DFT results

[PET-MAD-S 1.6+D3(BJ) (machine-learned potential)] CuPt-ordered In2PAs, -0.5% [0001] uniaxial strain: min. optical phonon freq. at Γ (imag. as negative) = 45.38 cm-1
[DFT-PBEsol] Hf3ZrO8 (No. 38): mean atomic volume = 11 Å³ per atom
[DFT (LDA)] tantalum(V) oxide (No. 139), P = 2.5 GPa: calculated E_g = 1.5 eV; vs experiment: Ta2O5 (orthorhombic) at ambient pressure: band gap 4.1 eV
[DFT (LDA)] CdI2-type ferrous bromide (No. 164): average DOS within approximately ±0.2 eV of the Fermi level = 0.829 states/eV per atom, Fermi velocity averaged over the Fermi surface = 1.286 10⁵ m/s, electron spin polarization in an energy window around E_F = -99.88 %, maximum local spin moment = 3.311 Bohr magnetons; vs experiment: ordered moment 4.4 μB (CdI2 type, for Fe, extrapolated to 0 K)
[DFT-PBE] Co3CdN (No. 221): formation enthalpy = 0.0 eV/atom
[DFT (LDA)] GeSiO4 (I-4m2) (remark: doubtful: it includes the strain energy of another functional's geometry): formation enthalpy = -2.5 eV/atom
[DFT-PBE] YSc3InN5 (No. 63) (remark: doubtful): m_h* (harmonic average over directions) = 0.431 m_e
[DFT-PBEsol] BaFe2ZrO6 (No. 123): min. optical phonon freq. at Γ (imag. as negative) = -227.9 cm-1
[MACE-MPA-0 (machine-learned potential)] Pd4GeSi (No. 174), (0001) in-plane biaxial strain of -2.25%: mean atomic volume = 15 Å³ per atom
[MACE-MPA-0 (machine-learned potential)] 2H-SiGe, -1.2% [0001] uniaxial strain: E_strained − E_unstrained = 1.578 meV atom⁻¹, uniaxial normal stress (compression negative) = -1.925 GPa
[revPBE] ZrPtSi2 (Pmma), on the lattice of TiPtSi2: average DOS within approximately ±0.2 eV of the Fermi level = 0.535 states/eV per atom
[DFT-PBE] SnSiC2 (No. 156), P3m1 configuration, 38% heteroatomic pairs: mean atomic volume = 13 Å³ per atom